Crystal; Functional; Remark; k_hop,2 per path, second-easiest direction (T = 25 °C) [s⁻¹]; k_hop,2 per path, second-easiest direction (T = 100 °C) [s⁻¹]; k_hop,2 per path, second-easiest direction (T = 250 °C) [s⁻¹]; k_hop,2 per path, second-easiest direction (T = 400 °C) [s⁻¹]
V adatom on bare RuAl(110); transition-state theory on RPBE with rev-vdW-DF2's prefactor; "the same calculation in r2SCAN+rVV10 missed its lab check on barriers; functionals disagree on its spin"; 3.1e-06; 0.016; 270; 59000
isolated S adatom on W(100); transition-state theory on RPBE with r2SCAN+rVV10's prefactor; the same calculation in r2SCAN+rVV10 missed its lab check on barriers; 88; 13000; 3.8e+06; 8.9e+07
a single O adatom on Rh(110); transition-state theory on RPBE with PBEsol's prefactor; the same calculation in r2SCAN+rVV10 missed its lab check on barriers; 1.4; 490; 420000; 1.8e+07
a single O adatom on bare InAs(110); transition-state theory on HSE06//r2SCAN+rVV10 with r2SCAN+rVV10's prefactor; "the same calculation in r2SCAN+rVV10 missed its lab check on barriers; the saddle lies beneath the surface"; 5e-23; 5.9e-16; 6.8e-08; 0.0020
a single Al adatom on Ag(110); transition-state theory on RPBE with r2SCAN+rVV10's prefactor; the same calculation in r2SCAN+rVV10 missed its lab check on barriers; 0.048; 30; 47000; 2.8e+06
a single Al adatom on Mo(211); transition-state theory on RPBE with r2SCAN+rVV10's prefactor; the same calculation in r2SCAN+rVV10 missed its lab check on barriers; 8.3e-16; 3.5e-10; 0.00092; 3.3
isolated Cr atom on pristine Pnma-NiSi(010) (b < a, c); transition-state theory on RPBE with r2SCAN+rVV10's prefactor; "the same calculation in r2SCAN+rVV10 missed its lab check on barriers; the adatom is metastable, as it's lower once it enters or rearranges the surface; the thin slab distorts; the surface is metastable, as it has a lower form"; 1e-11; 6.4e-07; 0.19; 210
Mg adatom on bare GaN(10-10); transition-state theory on HSE06//r2SCAN+rVV10; "the same calculation in r2SCAN+rVV10 missed its lab check on barriers; the adatom is metastable, as it's lower once it enters or rearranges the surface; the prefactor is assumed, and may be tenfold off"; 2e-06; 0.013; 320; 90000
isolated Au adatom on Ru(10-10); transition-state theory on PBEsol; the same calculation in r2SCAN+rVV10 missed its lab check on barriers; 6.7; 1300; 520000; 1.4e+07
isolated Pt(ads) on biaxially strained Cu(110) (ε = −1.5%, compressive); transition-state theory on RPBE with r2SCAN+rVV10's prefactor; not checked against measurements; 9.6e-18; 7.7e-12; 4.2e-05; 0.23